DFT results

r2SCAN run on c-trizirconium tetranitride (space group I-43d), interstitial Na atom (Na_i) (remark: may include the filling of a band) finished: interstitial sodium binding energy = -7.75 eV, voltage on addition of one Na atom = -7.75 V